{"compound": "MgAuGa", "space_group": "F-43m, No. 216", "system": "197Au Mössbauer spectrum", "method": "r2SCAN meta-GGA", "ΔEQ(Au) [mm/s]": 0.00}
{"compound": "MgPdAuGa", "space_group": "F-43m, No. 216", "system": "197Au Mössbauer spectrum", "method": "r2SCAN meta-GGA", "ΔEQ(Au) [mm/s]": 0.00}
{"compound": "AuIn7", "space_group": "Fm-3m, No. 225", "system": "197Au Mössbauer spectrum", "method": "r2SCAN meta-GGA", "ΔEQ(Au) [mm/s]": 0.00}
{"compound": "MgCuAu2", "space_group": "Fm-3m, No. 225", "system": "197Au Mössbauer spectrum", "method": "r2SCAN meta-GGA", "ΔEQ(Au) [mm/s]": 0.00}